First-principles data

polar orthorhombic (Pca21) ZrO2 with Si on 3.12% of the cation sites and uncompensated vacancies on 1.56% of the O sites (stress-free, one quasi-random Zr31SiO63 cell, single domain, axis 1 the long one and 3 along the polarization as counted from fluorite) was studied in DFT-LDA (remark: not checked against measurements), where its piezoelectric coefficient e33 equals -1.96 C/m², its piezoelectric coefficient e31 equals -1.06 C/m², its piezoelectric coefficient e32 equals -1.52 C/m², its piezoelectric coefficient e15 equals -0.17 C/m² and its piezoelectric coefficient e24 equals 0.89 C/m².